Computed values

Crystal & System & Theory & Remark & Net Ru growth per cycle (300 °C) [atoms/nm²] & Net Ru growth per cycle (400 °C) [atoms/nm²] \\
\hline
thermal Ru ALD (precursor: Ru(acac)2(CO)$_{2}$, reactant: O$_{3}$, substrate: Ru(10$\bar{1}$5)) & doses: 10 Pa for 2 s then 100 Pa for 10 s, with 5 s purges, acac: acetylacetonate & a mean-field microkinetic model on optB88-vdW//rev-vdW-DF2 (worse than guessing on published processes) & this model missed its lab check; every site acts as a step edge in the model; the precursor already loosens a ligand as it lands; the model has no sink for the precursor's carbon, so any that stays limits growth; saturation is unsure, as dense layers rebuild the surface; self-limited growth & 3.8 & 3.8 \\